First-principles data

According to r2SCAN with half a core hole, an O atom (neighbours Zn at 1.86 Å (which has 2 O), Zn at 1.90 Å (4 O), Zn at 2.05 Å (4 O), Zn at 2.10 Å (4 O); 2.67 Å from the defect) at an O vacancy (charge 0; the missing O was bonded to 1 Ga and 3 Zn; nearest metals Zn at 1.4 Å, Ga at 1.7 Å, Zn at 2.5 Å, Zn at 2.7 Å and Zn at 2.8 Å) in a-Ga-Zn-O (cation ratio Ga:Zn = 1:2) (broadened by 1 eV, energy scale aligned to the experimental peak of ZnO) (remark: not checked against measurements; a learned potential made the glass) has a peak absorption cross section at the oxygen K edge (1st peak out of 2) of 1.05 Mb and an oxygen K-edge photoabsorption cross section at peak 2 of 2 of 1.19 Mb. According to r2SCAN on HSE06 geometries, Cl on O's site next to Mg on Ga's site in β-Ga2O3 (C2/m) (charge +1, spin 1/2, on the O site with 3 Ga at a mean 1.91 Å and the Ga site with 6 O at a mean 2.00 Å, about C1 symmetry, nucleus: Cl with 2 Ga at 2.24 to 2.40 Å and 1 Mg at 2.40 Å, part of the defect, 3.14 Å from the atom with the most spin) (remark: the isotropic part lacks core polarization; in a test radical the isotropic part was over 25% off the all-electron value) has a ³⁵Cl isotropic hyperfine coupling constant of -1.07 MHz and a ³⁵Cl dipolar hyperfine constant T (A∥ = a_iso + 2T) of -0.14 MHz.